Ca2SeTe (P-6m2) was studied in DFT-PBEsol, where its mass per unit volume equals 4.176 g/cm³, its nearest-neighbor distance averaged over all atoms equals 3.030 Å, its lattice parameter a equals 4.228 Å, its c equals 7.364 Å and its avg. NN distance at the Ca site (7 neighbors) equals 3.121 Å.
CrCdTe2 (R3m) was studied in DFT-PBE, where its mass per unit volume equals 5.240 g/cm³, its nearest-neighbor distance averaged over all atoms equals 2.751 Å, its lattice parameter a equals 4.542 Å, its c equals 22.33 Å and its avg. NN distance at the Cd site (4 neighbors) equals 2.846 Å.